Simulation summary

## BaSr2Ru3O9 (space group R3m)
MS1 results
remark: doubtful: it includes the strain energy of another functional's geometry
energy of mixing from BaRuO3 and SrRuO3 in the R-3m structure: 3.052 meV/atom

## NbO₁₀VW₂ (space group P4mm), neutral vacancy on the O sublattice (next to 1 Nb), 28-atom host supercell, chemical potentials taken from the elemental phases
TM results
remark: doubtful: it includes the strain energy of another functional's geometry
defect formation energy: 6.11 eV

## BaCuGe₃, film with its surfaces parallel to the (100) planes, thickness ≈ 9 Å, indices referred to the ordered cell, Ag substituted for the outermost Cu
GGA-PBEsol results
work function: 3.60 eV

## AuGa5Te8 (space group C2), Br substituting for Te (site 2 of 4), 1 in 16
r²SCAN results
remark: doubtful
substitution energy: -0.08 eV

## MgPd₂Pt₅ (space group C2/m), Ag-on-Pd substitution, 1 out of 8
AM05 results
density of states within about 0.4 eV of the Fermi level: 0.948 states/eV per atom

## Fe₅MnNi₄ (space group P4/mmm)
MACE-MPA-0 (machine-learned potential) results
elastic constant C44: 112.2 GPa
Poisson's ratio (Hill average): 0.303

## CaSc4Zn5 (space group P4/mmm), (110) surface, 4.7 Å film
LDA results
work function: 3.58 eV

## V5MoFe4 (space group P4/mmm), (110) surface, 8.2 Å film
GGA-PBEsol results
surface energy: 2.64 J/m²

## Hg₃S₂Se₄Zn₃ (space group P3m1), neutral Hg-on-Zn antisite (site 3 of 3), 48-atom host supercell, chemical potentials taken from the elemental phases
HSE results
defect formation energy: 1.22 eV

## P₂Rh₅Sc₂ (space group P4/mmm), neutral Sc-on-P antisite, 36 atoms per supercell
MGGAC results
density of states within about 0.4 eV of the Fermi level: 0.502 states/eV per atom

## TaW2Mo8 (space group C2/m), (110) surface, 12.4 Å film
HSE results
work function: 3.97 eV

## LaIrSn3 (space group I4mm), (100) surface, 7.1 Å film
optB88-vdW results
work function: 4.22 eV

## NiAs-type CuSn, Ag-on-Sn substitution, 1 out of 16
r²SCAN results
lattice constant a: 4.113 Å
lattice constant c: 5.025 Å
mean distance from the doped site to its 6 nearest neighbours: 2.707 Å
change in volume per atom: -1.000 %

## CaPbSn2Te2S2 (space group Imma)
HSE results
theoretical band gap: 0.41 eV

## O₄WZr(110) (space group I4₁/amd), slab thickness = 7.0 Å
r2SCAN+rVV10 results
density of states within about 0.2 eV of the Fermi level: 0.418 states/eV per atom

## Ge₂PtTi₆ (space group P6̄2m)
PBEsol+DMFT results
largest lasting moment of a d shell in the paramagnet: 0.229 μB
largest instantaneous moment of a d shell: 1.664 μB

## GeS₂Se₄Sn₂ (space group P3m1), neutral interstitial F, 36-atom host supercell, chemical potentials taken from the elemental phases
optB86b-vdW results
remark: doubtful: it includes the strain energy of another functional's geometry
defect formation energy: -2.28 eV

## TiVZn4 (space group P4/mmm), (110) surface, 3.8 Å film
GGA-PBEsol results
work function: 4.26 eV

## Ca₂InIr₂Sn₃(010) (space group Cm), slab thickness = 4.3 Å
GGA-PBEsol results
work function: 3.62 eV

## F₆MnTi (space group R3̄), neutral vacancy on the F sublattice, 32 atoms per supercell
r2SCAN+rVV10 results
net spin moment of the cell: 21 μB
largest spin moment on one atom: 4.387 μB

## CdTe₃Zn₂ (space group Cc), Hg-on-Cd substitution, 1 out of 6
GGA-PBEsol results
substitution energy: 0.48 eV

## Ba3Ti4O9 (space group R-3m), Na substituting for Ba (12-fold site), 1 in 6
r²SCAN results
lattice constant a: 5.610 Å
lattice constant c: 22.92 Å
mean distance from the doped site to its 12 nearest neighbours: 2.937 Å
change in volume per atom: -1.467 %

## Ca₂NiPdSr₆ (space group Amm2)
MACE-MPA-0 (machine-learned potential) results
energy of formation: -0.15 eV per atom

## Cd3S2Te (space group Imm2), (100) surface, 6.4 Å film
HISS+SOC results
theoretical band gap: 2.83 eV

## Cd₄SSeTe₂ (space group I4̄2m)
GGA-PBEsol results
theoretical widest gap near the Fermi level: 0.436 eV
theoretical gap between filled and empty levels: 0.436 eV

## Mn₂Se₄Ti (space group Cm)
r²SCAN results
shortest distance between two atoms: 2.526 Å

## Nb₃Te₂ (space group I4/mmm), S-on-Te substitution, 1 out of 10
rev-vdW-DF2 results
density of states within about 0.4 eV of the Fermi level: 0.567 states/eV per atom

## cubic S₂Ti, Se-on-S substitution, 3.12% Se-doped
r2SCAN+D3(BJ) results
theoretical gap between filled and empty levels: 0.000 eV

## CrPt₃(0001) (space group P6₃/mmc), slab thickness = 4.5 Å
HSE results
remark: doubtful: the cells may be in different spin or electronic states, so their differences needn't come from the stated change
density of states within about 0.2 eV of the Fermi level: 0.507 states/eV per atom
spin polarisation near the Fermi level: 24.35 %
largest spin moment on one atom: 3.712 μB

## BaCs₂Sn₂Te₄ (space group C2/m), neutral interstitial H, 27 atoms per supercell
HSE results
theoretical widest gap near the Fermi level: 1.182 eV
theoretical gap between filled and empty levels: 0.000 eV

## AgNiO₂(100) (space group C2/m), slab thickness = 10.4 Å
HSE results
remark: doubtful: this k-mesh is coarse for a metal
electron affinity: 4.94 eV

## InLa₃Mg₂ (space group C2/m), Sn-on-In substitution, 1 out of 4
r2SCAN+SOC results
density of states within about 0.4 eV of the Fermi level: 0.880 states/eV per atom